{"formula": "Al2CuCoRu2", "sg": "P4/mmm, no. 123", "xc": "DFT (r2SCAN)", "density of states within about 0.2 eV of the Fermi level [states/eV per atom]": 1.003}
{"formula": "Sr2Pd2Bi3", "sg": "C2/m", "case": "(100) surface, 5.3 Å film", "xc": "DFT (r2SCAN)", "density of states within about 0.2 eV of the Fermi level [states/eV per atom]": 0.279}
{"formula": "PtBaGe3", "sg": "I4mm, no. 107", "case": "(100)-oriented surface, thickness t = 4.6 Å", "xc": "BEEF-vdW", "density of states within about 0.2 eV of the Fermi level [states/eV per atom]": 0.681}
{"formula": "Ga2In3Te5", "sg": "I4/mmm, no. 139", "case": "(001)-oriented surface, thickness t = 15.0 Å", "xc": "DFT-PBEsol", "density of states within about 0.2 eV of the Fermi level [states/eV per atom]": 0.449}
{"formula": "La3Pt2In3", "sg": "P-62m", "case": "(10-10) surface, 6.7 Å film", "xc": "DFT-PBEsol", "remark": "doubtful", "density of states within about 0.2 eV of the Fermi level [states/eV per atom]": 0.686}
{"formula": "Zr5C2N3", "sg": "I4/mmm, no. 139", "case": "(110)-oriented surface, thickness t = 4.6 Å", "xc": "hybrid DFT (HSE06)", "density of states within about 0.2 eV of the Fermi level [states/eV per atom]": 0.353}
{"formula": "Ga2Ag3", "case": "thin film exposing the (0001) face, ~11 Å thick", "xc": "DFT (r2SCAN)", "density of states within about 0.2 eV of the Fermi level [states/eV per atom]": 0.284}
{"formula": "TlDy", "sg": "Pm-3m, no. 221", "xc": "hybrid DFT (HSE06)", "density of states within about 0.2 eV of the Fermi level [states/eV per atom]": 3.545, "spin polarisation near the Fermi level [%]": -84.66, "largest spin moment on one atom [μB]": 4.897}
{"formula": "B2 AuSc", "case": "(110)-oriented surface, thickness t = 9.5 Å", "xc": "HSEsol", "density of states within about 0.2 eV of the Fermi level [states/eV per atom]": 0.683}
{"formula": "GaZnSc2", "case": "thin film exposing the (110) face, ~9 Å thick", "xc": "WC", "density of states within about 0.2 eV of the Fermi level [states/eV per atom]": 0.916}
{"formula": "Al5NiPt3", "sg": "P3m1, no. 156", "case": "(11-20)-oriented surface, thickness t = 8.3 Å", "xc": "DFT-PBEsol", "density of states within about 0.2 eV of the Fermi level [states/eV per atom]": 0.537}
{"formula": "FeCrNbTa", "sg": "P4mm, no. 99", "case": "(110)-oriented surface, thickness t = 4.3 Å", "xc": "HISS", "density of states within about 0.2 eV of the Fermi level [states/eV per atom]": 0.579, "spin polarisation near the Fermi level [%]": -17.22, "largest spin moment on one atom [μB]": 3.283}
{"formula": "half-Heusler BiPdYb", "case": "(110)-oriented surface, thickness t = 9.4 Å", "xc": "hybrid DFT (HSE06)", "density of states within about 0.2 eV of the Fermi level [states/eV per atom]": 0.575}
{"formula": "GaIn2As2Sb", "sg": "P-3m1, no. 164", "case": "(10-10)-oriented surface, thickness t = 10.2 Å", "xc": "DFT-PBEsol", "remark": "doubtful", "density of states within about 0.2 eV of the Fermi level [states/eV per atom]": 0.352}
{"formula": "Al3CuPd2", "sg": "P-3m1, no. 164", "xc": "hybrid DFT (HSE06)", "density of states within about 0.2 eV of the Fermi level [states/eV per atom]": 0.167}
{"formula": "Cu3Ni", "sg": "I4/mmm, no. 139", "case": "(100)-oriented surface, thickness t = 8.9 Å", "xc": "hybrid DFT (HSE06)", "density of states within about 0.2 eV of the Fermi level [states/eV per atom]": 0.240}
{"formula": "In2Nb5", "sg": "C2/m, no. 12", "xc": "r2SCAN+SOC", "density of states within about 0.2 eV of the Fermi level [states/eV per atom]": 0.838}
{"formula": "CuNi3Y2", "sg": "P63/mmc, no. 194", "case": "(10-10)-oriented surface, thickness t = 4.4 Å", "xc": "N12", "density of states within about 0.2 eV of the Fermi level [states/eV per atom]": 0.872}
{"formula": "Zr7Hf2", "sg": "P-62m, no. 189", "case": "(10-10)-oriented surface, thickness t = 22.4 Å", "xc": "DFT (r2SCAN)", "density of states within about 0.2 eV of the Fermi level [states/eV per atom]": 1.191}
{"formula": "MnSrSi", "case": "thin film exposing the (100) face, film thickness ~10 Å, plane indexed on the ordered lattice", "xc": "hybrid DFT (HSE06)", "density of states within about 0.2 eV of the Fermi level [states/eV per atom]": 0.323, "spin polarisation near the Fermi level [%]": -2.02, "largest spin moment on one atom [μB]": 3.522}
{"formula": "PtCoZr4", "sg": "P4/mcc, no. 124", "case": "(110)-oriented surface, thickness t = 9.1 Å", "xc": "hybrid DFT (HSE06)", "density of states within about 0.2 eV of the Fermi level [states/eV per atom]": 0.745}
{"formula": "MoW4Nb3", "sg": "P4mm, no. 99", "case": "(110)-oriented surface, thickness t = 4.5 Å", "xc": "DFT-PBEsol", "density of states within about 0.2 eV of the Fermi level [states/eV per atom]": 1.308}
{"formula": "PdCo", "sg": "P-6m2, no. 187", "case": "(11-20)-oriented surface, thickness t = 6.6 Å", "xc": "r2SCAN+rVV10", "density of states within about 0.2 eV of the Fermi level [states/eV per atom]": 0.814, "spin polarisation near the Fermi level [%]": -60.70, "largest spin moment on one atom [μB]": 2.324}
{"formula": "AlNi5", "sg": "P-62m, no. 189", "case": "(10-10)-oriented surface, thickness t = 7.4 Å", "xc": "r2SCAN+rVV10", "density of states within about 0.2 eV of the Fermi level [states/eV per atom]": 0.966, "spin polarisation near the Fermi level [%]": -51.70, "largest spin moment on one atom [μB]": 0.705}